Relaxed structures from a DFT study of La on Hf's site in HfO2 (Pca21)

They can include metastable forms, forms that only their symmetry keeps from distorting, and reference structures, such as a clean host or a free molecule. Many lattices were held, and may come from another functional. Learned potentials proposed many of the starting structures, and made any amorphous part.

A supercell with the defect (47 Hf, 1 La and 96 O atoms, charge +2, net moment 1 μB), relaxed in HSE06:
144
Lattice="-5.2461 -10.0602 5.0588 -5.2461 5.0301 -10.1176 5.2461 -5.0301 -10.1176" pbc="T T T"
Hf -0.183 -1.212 -17.683
O -1.379 -4.825 -16.468
O -1.396 0.193 -16.414
O -0.707 -2.175 -15.879
Hf -2.482 -6.03 -15.181
Hf 0.187 -3.854 -15.176
Hf -2.447 -1.167 -15.162
O -3.855 -5.155 -13.904
O -1.21 -4.864 -13.916
O -3.838 -0.182 -13.918
O -1.219 0.188 -13.898
O -2.038 -7.23 -13.374
O 0.706 -2.864 -13.366
O -4.546 -2.839 -13.353
O -1.915 -2.166 -13.354
O -4.25 -7.678 -13.205
Hf 2.438 -3.867 -12.675
Hf -2.76 -9.003 -12.558
Hf -0.152 -6.164 -12.603
Hf -5.456 -6.094 -12.589
Hf -2.8 -3.815 -12.601
Hf -0.174 -1.169 -12.643
Hf -2.792 1.172 -12.636
O 3.742 -4.94 -11.456
O -4.032 -10.267 -11.354
O -4.035 -5.198 -11.356
O 1.178 -5.194 -11.384
O -1.422 -4.845 -11.386
O -4.021 -0.187 -11.387
O -1.394 0.193 -11.378
O -1.381 -9.912 -11.343
O -0.722 -7.202 -10.854
O -5.943 -2.158 -10.854
O -5.945 -7.198 -10.849
O -3.324 -2.851 -10.816
O 1.992 -2.875 -10.83
O -0.691 -2.17 -10.838
O -3.305 2.144 -10.803
O -3.29 -7.951 -10.721
Hf -2.46 -11.263 -10.081
Hf -5.081 -8.889 -10.101
Hf 0.177 -8.869 -10.138
Hf -2.462 -6.211 -10.099
Hf 2.781 -6.223 -10.104
Hf -5.071 -3.828 -10.088
Hf 0.171 -3.847 -10.1
Hf -2.436 -1.161 -10.112
Hf -5.063 1.188 -10.124
O -1.234 -9.834 -8.858
O 1.378 -5.228 -8.859
O -6.452 -4.857 -8.856
O -1.215 -4.833 -8.858
O -3.848 -0.208 -8.857
O -6.465 0.188 -8.883
O -1.224 0.186 -8.851
O -3.85 -10.267 -8.832
O -3.841 -5.217 -8.84
O 3.945 -4.935 -8.777
O -7.12 -2.182 -8.369
O -1.887 -12.233 -8.302
O -4.547 -7.91 -8.274
O 0.706 -7.892 -8.324
O -7.154 -7.202 -8.306
O -1.924 -7.181 -8.281
O 3.337 -7.246 -8.318
O -4.537 -2.86 -8.291
O 0.773 -2.816 -8.343
O -1.906 -2.181 -8.31
O -4.544 2.14 -8.289
Hf -0.123 -11.178 -7.725
Hf -5.41 -1.139 -7.659
Hf -2.832 -8.865 -7.605
Hf 2.445 -8.877 -7.599
Hf -5.411 -6.206 -7.579
Hf -0.174 -6.199 -7.593
Hf -7.973 -3.898 -7.644
Hf -2.791 -3.862 -7.58
Hf 2.454 -3.892 -7.585
Hf -0.187 -1.173 -7.571
Hf -2.797 1.165 -7.586
O 1.234 -10.218 -6.353
O -9.145 -5.29 -6.393
O -4.032 -10.254 -6.305
O -1.384 -9.875 -6.288
O -3.991 -5.262 -6.319
O 1.225 -5.224 -6.331
O -6.585 -4.833 -6.323
O -1.396 -4.84 -6.328
O -4.056 -0.227 -6.319
O -1.413 0.184 -6.323
O -8.252 -2.763 -5.875
O -0.715 -11.784 -5.814
O -3.307 -7.927 -5.764
O 1.925 -7.895 -5.768
O -5.946 -7.188 -5.762
O -0.705 -7.209 -5.783
O -3.397 -2.862 -5.769
O 1.915 -2.857 -5.801
O -6.04 -2.201 -5.752
O -0.728 -2.188 -5.789
O -3.321 2.143 -5.763
La 0.107 -13.81 -5.069
Hf -7.7 -6.203 -5.056
Hf -2.435 -6.213 -5.06
Hf 0.177 -3.861 -5.057
Hf -2.453 -1.188 -5.054
Hf -2.566 -11.203 -4.994
Hf -5.089 -8.875 -5.05
Hf 0.18 -8.856 -5.029
Hf -5.049 -3.954 -5.036
O -3.867 -10.229 -3.755
O -1.266 -9.83 -3.767
O -3.846 -5.217 -3.803
O -6.465 -4.862 -3.767
O -1.22 -4.841 -3.814
O -3.844 -0.202 -3.796
O -1.216 0.177 -3.808
O -9.066 -5.248 -3.722
O -1.758 -12.323 -3.331
O -4.624 -2.85 -3.254
O -1.926 -2.189 -3.27
O -4.543 -7.887 -3.242
O -7.162 -7.214 -3.216
O -1.929 -7.172 -3.231
O 0.712 -2.861 -3.249
Hf -2.811 -8.849 -2.502
Hf -5.418 -6.233 -2.495
Hf -0.17 -6.175 -2.533
Hf -2.802 -3.857 -2.538
Hf -0.165 -1.183 -2.522
O -4.04 -10.248 -1.265
O -4.022 -5.213 -1.281
O -1.401 -4.815 -1.29
O -1.421 -9.86 -1.243
O -3.344 -2.851 -0.752
O -3.339 -7.887 -0.692
O -5.937 -7.201 -0.669
O -0.686 -2.158 -0.707
Hf -2.46 -11.255 0.01
Hf -5.079 -8.915 0.013
Hf -2.425 -6.198 -0.03
O -3.84 -10.245 1.23
O -3.834 -5.218 1.228
O -4.537 -7.919 1.91
